Calculated properties

r²SCAN+rVV10 gives Ba2TeSe [R-3m] a mean Bader charge (Ba) of 1.43 e, a mean Bader charge (Te) of -1.40 e and a mean Bader charge (Se) of -1.45 e.
r²SCAN gives samarium(III) metaphosphate (SmP3O9) [C2221] a mean Bader charge (Sm) of 2.40 e, a mean Bader charge (P) of 3.90 e and a mean Bader charge (O) of -1.57 e.
r²SCAN predicts that orthorhombic Ba$_{3}$Mg$_{4}$In$_{4}$ [No. 71] has a mean Bader charge (Ba) of 1.14 e, a mean Bader charge (Mg) of 1.17 e and a mean Bader charge (In) of -2.03 e.
r²SCAN+rVV10 predicts that monoclinic Cs$_{2}$VSeS$_{2}$ [No. 12] has a mean Bader charge (Cs) of 0.81 e, a mean Bader charge (V) of 1.47 e, a mean Bader charge (Se) of -1.00 e and a mean Bader charge (S) of -1.05 e.
r²SCAN gives tetragonal FeGa$_{4}$Al [No. 140] a mean Bader charge (Fe) of -1.07 e, a mean Bader charge (Ga) of -0.11 e and a mean Bader charge (Al) of 1.53 e.
r²SCAN gives CaCoGa2 [R-3m] a mean Bader charge (Ca) of 1.39 e, a mean Bader charge (Co) of -0.66 e and a mean Bader charge (Ga) of -0.36 e.
r²SCAN+rVV10 predicts that rhombohedral La$_{3}$P$_{2}$ [No. 166] has a mean Bader charge (La) of 1.20 e and a mean Bader charge (P) of -1.80 e.
r²SCAN predicts that orthorhombic Y$_{4}$Au$_{3}$Sn [No. 25] has a mean Bader charge (Y) of 1.72 e, a mean Bader charge (Au) of -1.79 e and a mean Bader charge (Sn) of -1.48 e.
r²SCAN+U predicts that K4TlPu3O12 [I4/m] has a mean Bader charge (K) of 0.87 e, a mean Bader charge (Tl) of 0.88 e, a mean Bader charge (Pu) of 2.71 e and a mean Bader charge (O) of -1.04 e.
r²SCAN predicts that tetragonal LaGa$_{4}$ [No. 139] has a mean Bader charge (La) of 1.49 e and a mean Bader charge (Ga) of -0.37 e.
r²SCAN gives hexagonal TiCrAs [No. 189] a mean Bader charge (Ti) of 1.25 e, a mean Bader charge (Cr) of 0.41 e and a mean Bader charge (As) of -1.66 e.
r²SCAN+U+rVV10 predicts that monoclinic CuOsBr$_{6}$ [No. 12] has a mean Bader charge (Cu) of 0.78 e, a mean Bader charge (Os) of 1.11 e and a mean Bader charge (Br) of -0.32 e.
r²SCAN predicts that orthorhombic Lu$_{3}$Pd$_{5}$ [No. 63] has a mean Bader charge (Lu) of 1.67 e and a mean Bader charge (Pd) of -1.00 e.
r²SCAN gives Nb5Pt3O [P63/mcm] a mean Bader charge (Nb) of 1.32 e, a mean Bader charge (Pt) of -1.74 e and a mean Bader charge (O) of -1.37 e.
r²SCAN predicts that cubic Ce$_{3}$In [No. 221] has a mean Bader charge (Ce) of 0.55 e and a mean Bader charge (In) of -1.64 e.
r²SCAN+U gives CuZnMo2O8 [P1] a mean Bader charge (Cu) of 1.38 e, a mean Bader charge (Zn) of 1.45 e, a mean Bader charge (Mo) of 2.79 e and a mean Bader charge (O) of -1.05 e.